Calculated properties

Within r²SCAN, YPrCl6 in #174 (remark: 4f levels left out) is found to have a calculated band-gap energy of 4.6 eV.
TaO2F in Pmma was studied in HSE06, where its magnetic moment per atom equals 0.0 μ_B/atom.
bismuth disulfide in #12 was studied in r2SCAN+rVV10 (remark: without LO-TO splitting), where its maximum zone-center phonon frequency (no LO-TO splitting) equals 494 cm-1.
Zn4CsP3 in #123 was studied in r2SCAN, averaged at 300 K, where its mean hole effective mass mh* equals 0.65 m0.
As8O11 in P1 was studied in r2SCAN with independent particles and G0W0's gap, where its ion-clamped dielectric constant within the independent-particle approximation (IPA) equals 3.55, its Abbe number Vd equals 28.2, its polarization anisotropy of the absorption onset equals 0.04 eV and its absorption coefficient at 230 nm equals 19.13 per μm.
AuTe2Cl in #63 (temperature: 300) was studied in scattering in proportion to the density of states in r2SCAN with spin-orbit coupling, where its Seebeck coefficient S at 300 K and zero doping for a scattering rate proportional to the density of states equals 51 μV K⁻¹.
AuLiTe in #186 was studied in r2SCAN+rVV10, where its mean atomic volume equals 22 Å3/atom.
Within r2SCAN+rVV10, In12Ti2N in #164 is found to have a transport spin polarization (negative if minority spins dominate) of 0.0 %, an rms Fermi velocity of 7.81 10⁵ m/s, a lowest Drude plasma frequency in any crystal direction of 3.05 eV, a ρλ of 12.6 10⁻¹⁶ Ω m², a resistivity–mean free path product along the most favorable axis of 9.6 10⁻¹⁶ Ω m² and a worst-axis ρλ product of 33.8 10⁻¹⁶ Ω m².
When Nb2O5 (phase not stated) is measured, the formation enthalpy is -454 kcal/mol, or -2.81 eV/atom (298 K). N-niobium pentoxide was studied in r²SCAN, where its formation energy per atom equals -2.9 eV atom⁻¹.
CrTlS2 in #166 was studied in HSE06, where its calculated band-gap energy equals 0.2 eV.
lithium zinc germanate in #31 was studied in r²SCAN, where its formation energy per atom equals -2.0 eV atom⁻¹.
Within r2SCAN+rVV10, FLiBe in #70 is found to have a lowest optical phonon frequency of -156 cm-1 and a maximum zone-center phonon frequency with LO-TO splitting of 974 cm-1.